compound & system & method & remark & result \\
\hline
amorphous In-Ga-Zn oxide (In:Ga:Zn = 1:3:6) & H atom (neighbours Ga at 1.59 Å (which has 3 O); nearest O at 2.70 and 2.84 Å) at an O vacancy holding two H (charge +2; as one H on metal and a hydroxyl; the missing O was bonded to 1 Ga and 3 Zn; nearest metals Ga at 1.8 Å, Zn at 2.1 Å, Zn at 2.3 Å, Zn at 2.8 Å and Zn at 3.3 Å) & LAK on r²SCAN geometries & such values missed their lab check, which had only other elements; a learned potential made the glass; the structure isn't a minimum in HSE06 & C_Q(²H) 0.070 MHz; quadrupolar asymmetry parameter η_Q 0.03 \\
amorphous SiOCN with 11 at.% H (Si40O40N18C10H14 model) & one NO molecule & r²SCAN on r²SCAN+rVV10 geometries & not checked against measurements; the glass is a bond-switching model; the search can miss sites where the gas takes an electron or reacts & solution energy at the most stable site (relative to the free gas, negative if bound, median of 5 cells) -0.15 eV \\